Calculated properties

Within r²SCAN+rVV10, Th2RuSe (R-3m) is found to have an absorption cross section per unit volume of a small sphere in water from 400 to 700 nm of 11 μm²/μm³ and an absorption cross section per unit volume of a small sphere in water from 700 to 1350 nm of 6.3 μm²/μm³.
Within DFT-r2SCAN, Y2FeCo3Si4 (#115) is found to have an absorption cross section per unit volume of a small sphere in water from 400 to 700 nm of 18 μm²/μm³ and an absorption cross section per unit volume of a small sphere in water from 700 to 1350 nm of 7.4 μm²/μm³.
Within DFT-r2SCAN, Sr2Pt4In3 (#64) is found to have an absorption cross section per unit volume of a small sphere in water from 400 to 700 nm of 23 μm²/μm³ and an absorption cross section per unit volume of a small sphere in water from 700 to 1350 nm of 4.9 μm²/μm³.
LaNiRhSi2 (#119) was studied in DFT-r2SCAN, where its absorption cross section per unit volume of a small sphere in water from 400 to 700 nm equals 19 μm²/μm³ and its absorption cross section per unit volume of a small sphere in water from 700 to 1350 nm equals 8.1 μm²/μm³.
Hf2Zn2In (#65) was studied in DFT-r2SCAN, where its absorption cross section per unit volume of a small sphere in water from 400 to 700 nm equals 14 μm²/μm³ and its absorption cross section per unit volume of a small sphere in water from 700 to 1350 nm equals 4.8 μm²/μm³.
Within DFT-r2SCAN, Sr2Pt5Si4 (#69) is found to have an absorption cross section per unit volume of a small sphere in water from 400 to 700 nm of 21 μm²/μm³ and an absorption cross section per unit volume of a small sphere in water from 700 to 1350 nm of 6.7 μm²/μm³.
PtCu4Au (#71) was studied in DFT-r2SCAN, where its absorption cross section per unit volume of a small sphere in water from 400 to 700 nm equals 17 μm²/μm³ and its absorption cross section per unit volume of a small sphere in water from 700 to 1350 nm equals 4.9 μm²/μm³.
Y4CBi2 (I4/mmm) was studied in r²SCAN+rVV10, where its absorption cross section per unit volume of a small sphere in water from 400 to 700 nm equals 12 μm²/μm³ and its absorption cross section per unit volume of a small sphere in water from 700 to 1350 nm equals 12 μm²/μm³.
Within DFT-r2SCAN, La5MgIn6 (#71) is found to have an absorption cross section per unit volume of a small sphere in water from 400 to 700 nm of 15 μm²/μm³ and an absorption cross section per unit volume of a small sphere in water from 700 to 1350 nm of 4.3 μm²/μm³.
Ba2Ag4Bi3Sb (P-4m2) was studied in r²SCAN+rVV10, where its absorption cross section per unit volume of a small sphere in water from 400 to 700 nm equals 14 μm²/μm³ and its absorption cross section per unit volume of a small sphere in water from 700 to 1350 nm equals 9.2 μm²/μm³.
PdAgZn2 (#10) was studied in DFT-r2SCAN, where its absorption cross section per unit volume of a small sphere in water from 400 to 700 nm equals 33 μm²/μm³ and its absorption cross section per unit volume of a small sphere in water from 700 to 1350 nm equals 1.4 μm²/μm³.
Pd6AgAu2 (#12) was studied in DFT-r2SCAN, where its absorption cross section per unit volume of a small sphere in water from 400 to 700 nm equals 19 μm²/μm³ and its absorption cross section per unit volume of a small sphere in water from 700 to 1350 nm equals 4.1 μm²/μm³.
Within DFT-r2SCAN, RuPd8 (#139) is found to have an absorption cross section per unit volume of a small sphere in water from 400 to 700 nm of 12 μm²/μm³ and an absorption cross section per unit volume of a small sphere in water from 700 to 1350 nm of 2.7 μm²/μm³.
NaMo3Se3 (#176) was studied in DFT-r2SCAN, where its absorption cross section per unit volume of a small sphere in water from 400 to 700 nm equals 5.7 μm²/μm³ and its absorption cross section per unit volume of a small sphere in water from 700 to 1350 nm equals 1.0 μm²/μm³.
Sr2Ru2BP2 (#12) was studied in DFT-r2SCAN, where its absorption cross section per unit volume of a small sphere in water from 400 to 700 nm equals 15 μm²/μm³ and its absorption cross section per unit volume of a small sphere in water from 700 to 1350 nm equals 8.8 μm²/μm³.
Within DFT-r2SCAN, Hf6PtAl2 (P-62m) is found to have an absorption cross section per unit volume of a small sphere in water from 400 to 700 nm of 12 μm²/μm³ and an absorption cross section per unit volume of a small sphere in water from 700 to 1350 nm of 5.7 μm²/μm³.